Computed values

According to r2SCAN+rVV10, a surface O atom (bonded to Ti, and to Ti of the adsorbate; accepting an H bond from O; 0.1 Å below the adsorbate-free surface's top heavy atom; one of 2 alike) beside the adsorbed product of the step O-H* + O-Ti(NEtMe)3* → (O)2Ti(NEtMe)2* + HNEtMe (earlier: Ti(NEtMe)4 binds at O-H and loses NEtMe as HNEtMe) on OH-terminated anatase TiO2(001) (4.7 terminal OH nm⁻²) (coverage 0.78 per nm²) (remark: the real surface's full reconstruction is left out; the product may have lower forms) has a bond length O-Ti of 1.81 Å, a bond length O-Ti (to the adsorbate) of 1.91 Å and a hydrogen-bond length from H to its acceptor (accepted from O) of 1.62 Å.
At the DFT-HSE06 level, O on S's site next to Ti on Mo's site in 2H-MoS2 (space group P63/mmc) (2H polytype, at the measured lattice, charge -1, Cs symmetry) shows a bond length O-Ti (at the defect) of 1.979 Å.